Calculated properties

## CoSi-on-CoSi(100) thermal ALD (Co/Si-terminated starting surface, Co(CH2CHCH2)(CO)3 pulse then Si3H8 pulse), doses: 10 Pa for 2 s then 100 Pa for 10 s, with 5 s purges
a mean-field microkinetic model on r2SCAN+rVV10//rev-vdW-DF2 (worse than guessing on published processes) results
remark: this model missed its lab check; growth from the precursor alone may be false; the model has no sink for the precursor's carbon, so any that stays limits growth; the slab's lower magnetic state isn't used; no growth of CoSi, with solid SiC favoured; that may be false, as this functional puts deposition too far uphill; not yet steady
net Co gain per ALD cycle at a substrate temperature of 100 °C: 0.060 atoms/nm²
net Si gain per ALD cycle at a substrate temperature of 100 °C: 0.12 atoms/nm²